Computed values

formula & case & method & CBM depth below vacuum [eV] \\
\hline
platinum diselenide & 2D sheet, two layers, parallel, Se over a deeper Se & PBE+rVV10L & 4.63 \\